Simulation summary

Calculations on CsCl-type RuGa (element: Ru) with r2SCAN, harmonic yield a 1D u_rms(Ru) at 298 K (r2SCAN) of 0.07 Å.